Calculated properties

Q: What does hybrid DFT (HSE06) give for CuInS3Sr (Cmcm, #63)?
A: The computed electronic band gap is 1.64 eV.

Q: What does the Bethe-Salpeter equation (on r2SCAN's bands) give for Li3SbSe4 (P-43m, #215)?
A: The BSE binding energy of the lowest singlet exciton is 1.231 eV, the energy of the first bright exciton relative to the lowest singlet exciton is 420 meV, the total oscillator strength of the first bright excitonic transition is 0.82 per nm³, the first bright exciton's oscillator strength in its most strongly absorbed polarisation is 0.8 per nm³ and the singlet–triplet exchange splitting of the lowest exciton is 314.5 meV.

Task: estimate the DFT (r2SCAN) result for CuMn4Pd (P4/mmm, #123).
Answer: theoretical density 7.66 g/cm³, cohesive energy per atom 3.71 eV per atom and DOS at the Fermi level 0.58 per eV per atom

Task: estimate the r2SCAN+U result for K4MnMo3O12 (P1, #1).
Answer: net magnetic moment μ 0.00 μB/atom

Task: estimate the r2SCAN+rVV10 result for 2H-barium nickel trioxide.
Answer: net magnetic moment μ 0.00 μB/atom

Q: What does hybrid DFT (HSE06) give for I4PtTl2 (P21/c, #14)?
A: The computed minimum vertical gap between the valence and conduction bands is 2.08 eV.

Q: What does r2SCAN+rVV10 give for TaICl3 (Immm)?
A: The computed electronic band gap is 1.45 eV.

Q: What does r2SCAN+rVV10 give for Br3CGd3 (I4132, #214)?
A: The largest atomic magnetic moment is 7.08 μB, the magnetisation μ_0M is 0.00 T, the modulus of the electron spin polarization P(E_F) is 0.0 % and the energy change from FM to the most stable non-FM ordering is -5 meV per magnetic atom.